crystal; symmetry; case; functional; remark; result
cubic CrAsSe(001) surface; P213, #198; 12.1 Å thick; HSE12; doubtful: the run may have ended in a false, metastable or unconverged electronic or spin state; EA 4.2 eV
rhombohedral Sc4Ir2Pt; R-3m, #166; neutral Sc monovacancy (13-fold site), 28 atoms per supercell, pure elements as reference; PET-OMAD-S (machine-learned potential); -; formation energy 3.5 eV
tetragonal Mg12In3Bi; P4/mmm, #123; neutral C interstitial defect, 32 atoms per supercell; r²SCAN; -; maximum atomic displacement in the host lattice 0.131 Å
half-Heusler TiNiSb; -; Bi replacing Sb, 1/8 substitution; LDA; -; DOS near E_F (about ±0.4 eV) 1.328 states/eV per atom